r²SCAN run on TiPd₇ (Fm3̄m, No. 225), (001) biaxial strain, ε = +1.5% finished: near-Fermi-level density of states (DOS, window half-width ≈ 0.2 eV) = 0.988 states/eV per atom, energy difference ΔE with respect to the unstrained lattice = 2.896 meV per atom, avg. in-plane stress (+ = tension) = 2.216 GPa
SCAN+rVV10 run on Hf₂GaC (R3̄m, No. 166) finished: near-Fermi-level density of states (DOS, window half-width ≈ 0.2 eV) = 0.258 states/eV per atom, Fermi-surface average of vF = 6.922 10⁵ m/s
LDA run on La₃AlC (Pm3̄m, No. 221) finished: near-Fermi-level density of states (DOS, window half-width ≈ 0.2 eV) = 0.810 states/eV per atom
HISS+SOC run on Cu3Au-type TiPt₃ finished: near-Fermi-level density of states (DOS, window half-width ≈ 0.2 eV) = 0.193 states/eV per atom, Fermi-surface average of vF = 3.589 10⁵ m/s
r²SCAN-L run on HfPdCuIn (F4̄3m, No. 216), (110) biaxial strain, ε = +3% finished: near-Fermi-level density of states (DOS, window half-width ≈ 0.2 eV) = 0.415 states/eV per atom, Fermi-surface average of vF = 5.013 10⁵ m/s, energy difference ΔE with respect to the unstrained lattice = 18.07 meV per atom, avg. in-plane stress (+ = tension) = 5.662 GPa
AM05 run on Sb4S5Te (C2/m) finished: near-Fermi-level density of states (DOS, window half-width ≈ 0.2 eV) = 0.048 states/eV per atom
r²SCAN+SOC run on ReFePt (P3m1) (remark: not the ground state) finished: near-Fermi-level density of states (DOS, window half-width ≈ 0.2 eV) = 1.030 states/eV per atom, maximum spin magnetic moment on a single atom = 2.614 Bohr magnetons, maximum absolute site-resolved orbital moment m_orb = 0.062 Bohr magnetons
AM05 run on Sc₃C (R3̄c, No. 167), fixed Sc₃O cell finished: near-Fermi-level density of states (DOS, window half-width ≈ 0.2 eV) = 1.325 states/eV per atom